DFT results

Q: What does r2SCAN+rVV10 give for Sr8Au2N [#12]?
A: The ωp is 1.56 eV, the rms Fermi velocity ⟨v_F²⟩^(1/2) is 2.68 ×10⁵ m/s, the product of electrical resistivity ρ and carrier mean free path λ is 58.5 ×10⁻¹⁶ Ω m², the lowest free-carrier plasma energy is 1.36 eV, the maximum plasma frequency is 1.76 eV and the best-axis ρλ is 47.3 ×10⁻¹⁶ Ω m².